wurtzite cadmium(II) sulfide
functional: PBE
lattice parameter along the a axis: 4.203 Å
cell length c: 6.840 Å
density: 4.584 g/cc
average nearest-neighbor distance ⟨dNN⟩: 2.569 Å
shortest interatomic distance: 2.569 Å
observed: a = 4.13, c = 6.69 Å (wurtzite), density = 4.82 g/cm³ (300 K)